CaLu2O5Pb (Cmcm, No. 63) by DD-r2SCANH with spin-orbit coupling => calculated band gap 4.45 eV
Cl2Pd (R-3, No. 148) by HSE06 => calculated band gap 2.51 eV
Cs2AgBiBr6 (Fm-3m) by HSE06 => calculated band gap 2.08 eV; vs experimental value: band gap 1.95 eV (double perovskite)
N2NaV (I-42d, No. 122) by r²SCAN => calculated band gap 1.76 eV
RbLiZnCl4 (I-4) by r2SCANh => calculated band gap 6.38 eV
LiBaH3 (Pm-3m) by HSE06 => calculated band gap 3.26 eV
Co3Fe9O16 (P2/m, No. 10) by r2SCAN+U => calculated band gap 0.00 eV
BaHfO8V2 (C2/m, No. 12) by r²SCAN => calculated band gap 3.53 eV
Ni2MnF6 (P42/mnm) by r2SCAN+U => calculated band gap 3.55 eV
GeReF8 (P4/mbm) by r2SCAN+rVV10 => calculated band gap 0.99 eV
Cl6HgPt (R-3, No. 148) by r2SCAN+rVV10 => calculated band gap 1.47 eV
CsKCu4S4 (Cmmm) by r²SCAN => calculated band gap 0.00 eV
MoSeBr3 (C2/m) by HSE06 => calculated band gap 1.18 eV
CsF7PbZr (Cmcm, No. 63) by HSE06 => calculated band gap 6.60 eV
MoN2Si (I-42d, No. 122), nonmagnetic calculation by r2SCANh => calculated band gap 0.00 eV
KO2PbTl (C2/m, No. 12) by r2SCAN+rVV10 => calculated band gap 1.36 eV
wurtzite FLi by HSE06 => calculated band gap 10.02 eV; vs experimental value: FLi (rock salt, Fm-3m): band gap 13.7 eV (mostly low-temperature values)
AlMn2O6Rb (Cmcm, No. 63) by HSE06 => calculated band gap 4.16 eV
B2P6Ru (P1, No. 1) by r²SCAN => calculated band gap 1.45 eV
F5KOW (I4mm, No. 107) by DD-r2SCANH with spin-orbit coupling => calculated band gap 10.18 eV
BaFe3MnO7 (Cc, No. 9) by r2SCAN+U => calculated band gap 1.47 eV
K2NiF4-type Ba2RuO4 (I4/mmm) by r²SCAN => calculated band gap 0.00 eV
SrCaHf2O6 (Imm2) by r2SCAN0 => calculated band gap 6.93 eV
AlLi4Mg2Si (P-4m2, No. 115) by HSE06 => calculated band gap 0.00 eV